We ran r2SCAN on Y17Zr2N21 in Pmmm and found that its ΔEf is -1.8 eV/atom.
When the (10-11) surface of NaTaSe2 in P63/mmc is calculated with r2SCAN (remark: perhaps lowered by a distortion), the surface energy is 0.6 J/m^2.
When tripotassium phosphate in Pnma, orthorhombic is calculated with r2SCAN, the magnetic moment is 0.0 μ_B/atom.
We ran HSE06 on ClGaHgS₂ in Pca2₁, orthorhombic and found that its theoretical energy gap is 2.8 eV.